MoOCl3* → MoCl3* + O* on Mo(110) precovered with 14.3 Al/nm², supercell area of 1.12 nm² / rev-vdW-DF2 (remark: further bonds break past the saddle) / Mo–O distance in the transition state, breaking bond 2.62 angstrom / imaginary frequency of the transition state (magnitude, rigid slab) 78 cm^-1 / net atomic Bader charges summed over the adsorbate in the transition state -3.94 e / ZPE(TS) − ZPE(reactant state) -0.03 eV